DFT results

Within hybrid DFT (HSE06), a neutral Si-site vacancy in willemite-II trisilicon tetranitride (space group I-43d) (28-atom cell) is found to have a computed widest gap near the Fermi level of 2.903 eV, a computed gap between filled and empty levels of 1.601 eV, a net spin moment of the cell of 4 μB and a largest spin moment on one atom of 0.511 μB. Experimentally, undoped Si3N4 (amorphous) has a band gap of 5.0 eV (stoichiometric).
orthorhombic intermetallic Sr2Au3Ga (space group Pmm2) was studied in DFT (PBEsol), where its volume equals 24 Å³/atom.